According to r²SCAN, the V-Ni-Pt compound VNiPt₂ (P4/mmm) has a nearest neighbours (Ni–Pt) of 2.66 Å and a nearest neighbours (V–Pt) of 2.66 Å. According to r²SCAN, the Sr-Ni compound Sr₂Ni₁₇ (R3̄m) has a nearest neighbours (Ni–Ni) of 2.33 Å and a nearest neighbours (Sr–Ni) of 2.99 Å. According to r²SCAN+rVV10, Tl₂Cr₂SiTe₆ (C2/m) has a nearest neighbours (Si–Te) of 2.72 Å, a nearest neighbours (Cr–Te) of 2.74 Å and a nearest neighbours (Tl–Te) of 3.36 Å. According to r²SCAN+rVV10, potassium niobium phosphide (K₆NbP₄) (P6₃mc) has a nearest neighbours (Nb–P) of 2.38 Å and a nearest neighbours (K–P) of 3.25 Å. At the r²SCAN+U level, Cr2V4O13 (P21/c) shows a nearest neighbours (V–O) of 1.65 Å and a nearest neighbours (Cr–O) of 1.93 Å. At the r²SCAN+U level, cesium neptunium oxide (Cs₅NpO₅) (C2/m) shows a nearest neighbours (Np–O) of 2.01 Å and a nearest neighbours (Cs–O) of 2.94 Å. At the r²SCAN level, lithium chromium protactinium selenide (Li₃Cr₂PaSe₆) (C2/m) shows a nearest neighbours (Cr–Se) of 2.66 Å, a nearest neighbours (Li–Se) of 2.68 Å and a nearest neighbours (Pa–Se) of 2.79 Å. At the r²SCAN level, Gd₃Si₂O₆Cl₅ (C2/m) shows a nearest neighbours (Si–O) of 1.61 Å, a nearest neighbours (Gd–O) of 2.25 Å and a nearest neighbours (Gd–Cl) of 2.68 Å.